First-principles data

Calculations on a niobium substitutional on zirconium (Nb<sub>Zr</sub>) in baddeleyite (ZrO<sub>2</sub>) (charge -1, spin 1, about C1 symmetry, nucleus: Zr with 7 O at 2.07 to 2.26 Å, 3.43 Å from the atom with the most spin) with HSE06 (remark: hardly checked against measurements for such a metal; the isotropic part is numerically unsure by about 3 MHz; the isotropic part lacks core polarization) yield a zirconium-91 principal hyperfine coupling (smallest in magnitude) of -3.11 MHz, a ⁹¹Zr principal hyperfine coupling constant of intermediate magnitude of -3.59 MHz and a ⁹¹Zr principal hyperfine coupling constant of largest magnitude of -3.88 MHz.